| crystal | symmetry | case | functional | remark | result | experimental value |
|---|---|---|---|---|---|---|
| In2Cu | I4/mcm, no. 140 | at a pressure of 20 GPa | LDA | - | density of states N(E) averaged over approximately EF ± 0.2 eV 0.311 states/eV per atom | - |
| corundum-type Ti2O3 | R-3c | +2% biaxial strain in the (0001) plane | WC | doubtful | density of states N(E) averaged over approximately EF ± 0.2 eV 0.347 states/eV per atom | - |
| LaHg2 | P6/mmm, no. 191 | - | PBE | - | density of states N(E) averaged over approximately EF ± 0.2 eV 0.674 states/eV per atom; average Fermi velocity 5.583 10⁵ m/s | - |
| VReIr6 | P-6m2, no. 187 | biaxially strained by -0.75% in the (10-10) plane | PBE | - | density of states N(E) averaged over approximately EF ± 0.2 eV 0.665 states/eV per atom; strain energy Es 3.657 meV per atom; direction-averaged in-plane stress σip (positive for tension) -5.508 GPa | - |
| Zr2InB | P6_3/mmc, no. 194 | in the unit cell of Zr2InC | TPSS | - | density of states N(E) averaged over approximately EF ± 0.2 eV 0.699 states/eV per atom | - |
| VMoN2 | P-6m2, no. 187 | - | PBE | - | density of states N(E) averaged over approximately EF ± 0.2 eV 0.620 states/eV per atom | - |
| Pt4Pd | R-3m | -0.8% biaxial strain in the (0001) plane | rev-vdW-DF2 | - | density of states N(E) averaged over approximately EF ± 0.2 eV 1.831 states/eV per atom | - |
| SrAl2SnO6 | P4/mmm, no. 123 | - | PBE | - | density of states N(E) averaged over approximately EF ± 0.2 eV 0.222 states/eV per atom | - |
| TiMoN | R3m, no. 160 | - | PW91 | - | density of states N(E) averaged over approximately EF ± 0.2 eV 0.570 states/eV per atom; average Fermi velocity 3.620 10⁵ m/s | - |
| Ta2VC3 | P-3m1, no. 164 | [0001] axis strained uniaxially by -2.4% | optB88-vdW | - | density of states N(E) averaged over approximately EF ± 0.2 eV 0.419 states/eV per atom | - |
| FePtPdNi | Pmmm | - | PBE | - | density of states N(E) averaged over approximately EF ± 0.2 eV 0.782 states/eV per atom; average Fermi velocity 3.445 10⁵ m/s; spin polarization around the Fermi energy -52.91 %; highest spin magnetic moment among all atomic sites 3.126 μ_B | - |
| rock-salt HfN | Fm-3m | - | PBEsol | - | density of states N(E) averaged over approximately EF ± 0.2 eV 0.304 states/eV per atom; average Fermi velocity 10.92 10⁵ m/s | - |
| GeSi2C2Sn | Imm2 | +1.5% biaxial strain in the (010) plane | LDA | - | density of states N(E) averaged over approximately EF ± 0.2 eV 0.254 states/eV per atom; direction-averaged in-plane stress σip (positive for tension) 3.863 GPa | - |
| BaMnS3 | P6_3/mmc, no. 194 | - | PBEsol | - | density of states N(E) averaged over approximately EF ± 0.2 eV 0.334 states/eV per atom; spin polarization around the Fermi energy -0.67 %; highest spin magnetic moment among all atomic sites 2.673 μ_B | - |
| Ce2CoAgIn | Pmc2_1, no. 26 | (100) in-plane biaxial strain of +2%, no out-of-plane cell relaxation | PBE | - | density of states N(E) averaged over approximately EF ± 0.2 eV 2.032 states/eV per atom; highest spin magnetic moment among all atomic sites 0.333 μ_B; strain energy Es 7.131 meV per atom; direction-averaged in-plane stress σip (positive for tension) 2.608 GPa | - |
| WC-type niobium nitride | P-6m2, no. 187 | [0001] axis strained uniaxially by +2% | LDA+SOC | - | density of states N(E) averaged over approximately EF ± 0.2 eV 0.109 states/eV per atom | - |
| SnPtSe4 | C2/m, no. 12 | biaxially strained by +1.2% in the (100) plane | PBE+D3(BJ) | - | density of states N(E) averaged over approximately EF ± 0.2 eV 0.165 states/eV per atom; strain energy Es 2.314 meV per atom; direction-averaged in-plane stress σip (positive for tension) 1.300 GPa | - |
| TiNbCu3 | I4mm | +0.75% shear strain between [110] and [001] | PBEsol | - | density of states N(E) averaged over approximately EF ± 0.2 eV 0.606 states/eV per atom; spin polarization around the Fermi energy 0.37 %; highest spin magnetic moment among all atomic sites 0.186 μ_B; strain energy Es 0.194 meV per atom; stress in shear 0.601 GPa | - |
| NiCu2Zn | P4/mmm, no. 123 | biaxially strained by -1% in the (001) plane | PBEsol | - | density of states N(E) averaged over approximately EF ± 0.2 eV 0.281 states/eV per atom; average Fermi velocity 6.199 10⁵ m/s; strain energy Es 1.662 meV per atom; direction-averaged in-plane stress σip (positive for tension) -2.228 GPa | - |
| LiIrGa2 | Fm-3m | -1.5% biaxial strain in the (001) plane | BLYP | - | density of states N(E) averaged over approximately EF ± 0.2 eV 0.437 states/eV per atom; average Fermi velocity 7.252 10⁵ m/s; strain energy Es 1.361 meV per atom; direction-averaged in-plane stress σip (positive for tension) -0.724 GPa | - |
| Hf2ZrMoC4 | C2/m, no. 12 | shear strain of +4.5% between the [100] and [010] directions | PBEsol | - | density of states N(E) averaged over approximately EF ± 0.2 eV 0.357 states/eV per atom | - |
| FePdB2 | Amm2, no. 38 | - | PBE | - | density of states N(E) averaged over approximately EF ± 0.2 eV 0.393 states/eV per atom; average Fermi velocity 3.631 10⁵ m/s; spin polarization around the Fermi energy -14.16 %; highest spin magnetic moment among all atomic sites 1.527 μ_B | - |
| W2NiCuAl4 | P4/mmm, no. 123 | - | PBE | - | density of states N(E) averaged over approximately EF ± 0.2 eV 0.831 states/eV per atom | - |
| Fe2Pt3Ni3 | P4mm, no. 99 | [001] axis strained uniaxially by -1% | AM05 | - | density of states N(E) averaged over approximately EF ± 0.2 eV 0.896 states/eV per atom; spin polarization around the Fermi energy -54.86 %; highest spin magnetic moment among all atomic sites 2.990 μ_B | - |
| NiAs-type PtSb | P63/mmc | - | r2SCAN | - | density of states N(E) averaged over approximately EF ± 0.2 eV 0.445 states/eV per atom; average Fermi velocity 7.588 10⁵ m/s | - |
| SnMoS2Se2 | P3m1, no. 156 | biaxially strained by +1.6% in the (0001) plane | LDA (VWN) | - | density of states N(E) averaged over approximately EF ± 0.2 eV 0.248 states/eV per atom | - |
| YH3 | Fm-3m | -1.2% biaxial strain in the (001) plane | PBE | - | density of states N(E) averaged over approximately EF ± 0.2 eV 0.071 states/eV per atom | - |
| L10 NiFe | - | at a pressure of 6 GPa | PBEsol | - | density of states N(E) averaged over approximately EF ± 0.2 eV 0.634 states/eV per atom; average Fermi velocity 4.540 10⁵ m/s; spin polarization around the Fermi energy -23.78 %; highest spin magnetic moment among all atomic sites 2.472 μ_B | Fe0.5Ni0.5 (alloy, Fm-3m) at ambient pressure: ordered moment 2.6 μB (for Fe, neutron diffraction and magnetometry) |
| CrTaS2Se2 | P3m1, no. 156 | biaxially strained by -1.5% in the (0001) plane | LDA | - | density of states N(E) averaged over approximately EF ± 0.2 eV 0.490 states/eV per atom | - |
| Co3PdPt3 | R3, no. 146 | - | AM05 | - | density of states N(E) averaged over approximately EF ± 0.2 eV 0.993 states/eV per atom; spin polarization around the Fermi energy -57.16 %; highest spin magnetic moment among all atomic sites 1.960 μ_B | - |
| Ta4OsFe2Ir | R-3m, no. 166 | under uniaxial strain of -3.6% in the [0001] direction, other dimensions fixed | PW91 | - | density of states N(E) averaged over approximately EF ± 0.2 eV 0.787 states/eV per atom; spin polarization around the Fermi energy 25.55 %; highest spin magnetic moment among all atomic sites 1.753 μ_B | - |
| NaCl-type vanadium monohydride | - | - | revPBE | - | density of states N(E) averaged over approximately EF ± 0.2 eV 0.824 states/eV per atom; average Fermi velocity 2.843 10⁵ m/s | - |